Simulation summary

Crystal; Symmetry; Case; Method; Remark; Result
BiSb3O9; P21/m, #11; tungsten on the antimony site, Wyckoff position 2a at (0, 0, 0), chemical potentials set by the host's decomposition phases; r2SCAN with HSE06 band edges; further charges may be stable; "formation energy E_f of the defect with charge +1 for a Fermi level at the top of the valence band -2.04 eV; formation energy E_f of the defect with charge 0 for a Fermi level at the top of the valence band 1.08 eV; formation energy E_f of the defect with charge -1 for a Fermi level at the top of the valence band 4.81 eV"
Zr3Fe2Pd; P4/mmm, #123; -; r2SCAN + SOC; -; "magnetic anisotropy energy density -0.24 MJ/m³; MCA energy -0.077 meV per magnetic atom"